DFT results

| crystal | system | method | remark | result |
|---|---|---|---|---|
| elementary step Co(CO)$_{3}$(NO)* ⟶ Co(CO)$_{2}$(NO)* + CO* on CoSi$_{2}$(111) (Si termination) precovered with 3.6 CO/nm² | supercell area of 1.12 nm² | r²SCAN+rVV10//rev-vdW-DF2 | the same calculation in rev-vdW-DF2 missed its lab check on clean surfaces' barriers; any barrier to entering the layer is left out | transition-state energy referenced to the vapour-phase reactant -0.20 eV |
| Mo((CH$_{3}$)$_{3}$CN)2(N(CH$_{3}$)$_{2}$)2* dissociating to Mo((CH$_{3}$)$_{3}$CN)2(CH$_{3}$NCH$_{2}$)(N(CH$_{3}$)$_{2}$)* + H* on Mo(321) with θ(Al) = 5.4 nm⁻² | supercell area of 1.67 nm² | RPBE//rev-vdW-DF2 | - | transition-state energy referenced to the vapour-phase reactant 1.46 eV |
| the reaction Si2Cl6* → SiCl2SiCl3* + Cl* on Si-terminated C54-TiSi2(111) precovered with 13.2 F per nm² | 1.36 nm² cell | rev-vdW-DF2 | this method missed its lab check on clean surfaces' barriers; the layer has a lower arrangement that the search missed; the surface itself rearranges; counts from the reactant's rearranged layer; the top may be too high, as its layer is in a higher form than the reactant's; the search may have missed a lower arrangement of the layer; may include a further rebuilding of the surface; the layer is metastable; the barrier may be too low, as DFT didn't follow the whole path | transition-state energy referenced to the vapour-phase reactant 0.86 eV |
| reaction Ru(Me-amd)2(CO)2* → Ru(CH3NC(CH3)NCH2)(Me-amd)(CO)2* + H* on Ru(10-15) precovered with 11.8 H per nm² | 1.69 nm² cell, Me-amd: N,N'-dimethylacetamidinate | r²SCAN+rVV10//rev-vdW-DF2 | the same calculation in rev-vdW-DF2 missed its lab check on clean surfaces' barriers; any barrier to entering the layer is left out | transition-state energy referenced to the vapour-phase reactant -4.04 eV |
| the reaction ScI3* → ScI2* + I* on Al/Sc-terminated Al3Sc(111) precovered with 16.4 Al per nm² | 1.16 nm² cell | optB88-vdW//rev-vdW-DF2 | the same calculation in rev-vdW-DF2 missed its lab check on clean surfaces' barriers; the barrier may be too high, as the path starts above the reactants' lowest state; the saddle has no imaginary mode on a rigid slab; the surface itself rearranges; the saddle is mainly another motion than the bond's breaking | transition-state energy referenced to the vapour-phase reactant -2.53 eV; ΔE$_{a}$,app (covered − clean), with gas-phase reference states 0.41 eV |
| MoO$_{2}$Br$_{2}$* → MoOBr$_{2}$* + O* on Mo-precovered, Si-terminated tetragonal MoSi$_{2}$(112) (19.4 Mo/nm²) | supercell area of 1.24 nm² | rev-vdW-DF2 | this method missed its lab check on clean surfaces' barriers; the barrier may be far too high, as the path may not begin at the reactant's lowest pose | transition-state energy referenced to the vapour-phase reactant -6.54 eV |
| reaction Ir(C2H4)2(acac)* → Ir(CH3C(O)CC(CH3)O)(C2H4)2* + H* on Ir(211) precovered with 2.2 Si per nm² | 1.82 nm² cell, acac: acetylacetonate | optB88-vdW//rev-vdW-DF2 | the same calculation in rev-vdW-DF2 missed its lab check on clean surfaces' barriers | transition-state energy referenced to the vapour-phase reactant -2.83 eV |
| Rh(acac)3* → Rh(CH$_{3}$C(O)CHC(CH$_{2}$)O)(acac)2* + H* on Rh(100) | acac: acetylacetonate | RPBE//rev-vdW-DF2 | - | transition-state energy referenced to the vapour-phase reactant 1.30 eV |
| Al(CH$_{3}$)$_{2}$Cl* → Al(CH$_{3}$)$_{2}$* + Cl* on F-precovered, Al-terminated Al$_{3}$Ta(110) (15.1 F/nm²) | supercell area of 1.4 nm² | optB88-vdW//rev-vdW-DF2 | the same calculation in rev-vdW-DF2 missed its lab check on clean surfaces' barriers; the layer has a lower arrangement that the search missed; the surface itself rearranges; counts from the reactant's rearranged layer; the search may have missed a lower arrangement of the layer; may include a further rebuilding of the surface; any barrier to entering the layer is left out | transition-state energy referenced to the vapour-phase reactant -2.04 eV |
| reaction TiCpCl3* → TiCl3* + (Cp)* on Al-terminated γ-TiAl(110) precovered with 6.6 H per nm² | supercell area of 1.37 nm² | r²SCAN+rVV10//rev-vdW-DF2 | the same calculation in rev-vdW-DF2 missed its lab check on clean surfaces' barriers; the energy of spin polarization is rev-vdW-DF2's; counts from the reactant's rearranged layer; the top may be too high, as its layer is in a higher form than the reactant's; DFT didn't follow the whole path; the slab's lower magnetic state isn't used | transition-state energy referenced to the vapour-phase reactant -0.78 eV |
| SiH$_{3}$Cl* → SiH$_{2}$Cl* + H* on I-precovered, Si-terminated TaSi$_{2}$(10$\bar{1}$2) (6.5 I/nm²) | supercell area of 1.53 nm² | optB88-vdW//rev-vdW-DF2 | the same calculation in rev-vdW-DF2 missed its lab check on clean surfaces' barriers; the barrier may be far too high, as the path may not begin at the reactant's lowest pose; the surface itself rearranges; the layer rearranges into a higher form than its reference, and a lower one may exist; the search may have missed a lower arrangement of the layer; getting through the layer probably has a higher barrier | transition-state energy referenced to the vapour-phase reactant 0.92 eV |
| reaction RuCp2* → Ru(cyclo[CCHCHCHCH])(Cp)* + H* on Al-terminated RuAl(100) precovered with 14.9 Al per nm² | supercell area of 1.61 nm² | r²SCAN+rVV10//rev-vdW-DF2 | the same calculation in rev-vdW-DF2 missed its lab check on clean surfaces' barriers; the layer is metastable; DFT didn't follow the whole path | transition-state energy referenced to the vapour-phase reactant 0.24 eV |